Calculated properties

Within HSE12s, CrGaO6V2 [R3, No. 146] is found to have a net spin moment of 0.1 Bohr magnetons per atom.

Within PBEsol, CoNb2Sb [P21/m, No. 11] is found to have a net spin moment of 0.2 Bohr magnetons per atom.

Within HSE06, Sc2FeCo3 [R-3m] is found to have a net spin moment of 0.9 Bohr magnetons per atom.

Co2CrGe [P4/mmm, No. 123] was studied in PBEsol+SOC, where its net spin moment equals 1.0 Bohr magnetons per atom.

Within OFR2, Au2CeGa2 [I4/mmm, No. 139] is found to have a net spin moment of 0.2 Bohr magnetons per atom.

Within HLE17, CoMn4Ta5 [P4/mmm, No. 123] is found to have a net spin moment of 0.6 Bohr magnetons per atom.

RaCrF6 [R-3m] (on the lattice of RaMoF6) was studied in PBEsol, where its net spin moment equals 0.2 Bohr magnetons per atom.

Within r²SCAN, CoIr2Pt [P4mm, No. 99] (two-up, two-down spin sequence) is found to have a net spin moment of 0.0 Bohr magnetons per atom.

FePd2Zn [I4/mmm, No. 139] (two-up, two-down spin sequence) was studied in rVV10, where its net spin moment equals 0.0 Bohr magnetons per atom.

Ti4CrN4 [I4/m] (+3.6% biaxial strain in the (001) plane) was studied in LDA, where its net spin moment equals 0.2 Bohr magnetons per atom.

Within HSEsol, Hf5Mn4Cu [P4/mmm] is found to have a net spin moment of 0.5 Bohr magnetons per atom.

PuRu2Si2 [Fmmm, No. 69] (under biaxial strain of +3.6% in the (001) plane) was studied in LDA (remark: not the ground state), where its net spin moment equals 0.0 Bohr magnetons per atom.

SrCu3Sn4O12 [Im-3] was studied in vdW-DF2, where its net spin moment equals 0.1 Bohr magnetons per atom.

Within PBEsol, CrFe2Rh [I4/mmm, No. 139] (remark: doubtful) is found to have a net spin moment of 0.6 Bohr magnetons per atom.

Co3Ni [R-3m, No. 166] (under biaxial strain of -1.5% in the (0001) plane) was studied in OFR2, where its net spin moment equals 1.4 Bohr magnetons per atom.

Within PBEsol, EuFCl [P4/nmm] is found to have a net spin moment of 2.3 Bohr magnetons per atom.